Calculated properties

- Ge1 Li1 Os1 V1 (F-43m), 189Os nuclear gamma resonance (NGR) spectrum: r2SCAN isomer shift δ at the Os site referred to the iridium-189 source -0.52 mm/s, Os quadrupole coupling constant 0.00 mm/s